Computed values

iridium phosphide Ir2P [Fm-3m, cubic] | phonons alone in PBEsol, at 300 K, with spin-orbit coupling | resistivity due to phonon scattering at 300 K, calculated with spin-orbit interaction: 6.01 uOhm cm | electron MFP at 300 K, SOC included: 16.0 nm
Na-Hg-Bi compound NaHgBi [F-43m, cubic] | phonons alone in PBEsol, at 300 K, with spin-orbit coupling | resistivity due to phonon scattering at 300 K, calculated with spin-orbit interaction: 32.06 uOhm cm | electron MFP at 300 K, SOC included: 22.5 nm
Lu-Ir-Pd compound Lu2IrPd [Fm-3m, cubic] | phonons alone in PBEsol, at 300 K, with spin-orbit coupling | resistivity due to phonon scattering at 300 K, calculated with spin-orbit interaction: 6.74 uOhm cm | electron MFP at 300 K, SOC included: 17.8 nm
Hf-Os compound HfOs [Pm-3m, cubic] | phonons alone in PBEsol, at 300 K, with spin-orbit coupling | resistivity due to phonon scattering at 300 K, calculated with spin-orbit interaction: 4.10 uOhm cm | electron MFP at 300 K, SOC included: 70.4 nm
tantalum beryllium boride TaBeB [P-6m2, hexagonal] | phonons alone in PBEsol, at 300 K, with spin-orbit coupling | resistivity due to phonon scattering at 300 K, calculated with spin-orbit interaction: 11.36 uOhm cm | electron MFP at 300 K, SOC included: 78.0 nm
ThGa2 [P6/mmm] | phonons alone in PBEsol, at 300 K, with spin-orbit coupling | resistivity due to phonon scattering at 300 K, calculated with spin-orbit interaction: 21.22 uOhm cm | electron MFP at 300 K, SOC included: 21.6 nm
LiIr [R3m] | phonons alone in PBEsol, at 300 K, with spin-orbit coupling | resistivity due to phonon scattering at 300 K, calculated with spin-orbit interaction: 16.04 uOhm cm | electron MFP at 300 K, SOC included: 7.2 nm
fluorite-type PtIn2 | phonons alone in PBEsol, at 300 K, with spin-orbit coupling | resistivity due to phonon scattering at 300 K, calculated with spin-orbit interaction: 6.36 uOhm cm | electron MFP at 300 K, SOC included: 15.8 nm
Tc-Os-Al compound TcOsAl2 [P4/nmm, tetragonal] | phonons alone in PBEsol, at 300 K, with spin-orbit coupling | resistivity due to phonon scattering at 300 K, calculated with spin-orbit interaction: 31.74 uOhm cm | electron MFP at 300 K, SOC included: 6.0 nm
sodium calcium copper antimonide NaCa2Cu3Sb3 [P-6m2, hexagonal] | phonons alone in PBEsol, at 300 K, with spin-orbit coupling | resistivity due to phonon scattering at 300 K, calculated with spin-orbit interaction: 22.96 uOhm cm | electron MFP at 300 K, SOC included: 12.4 nm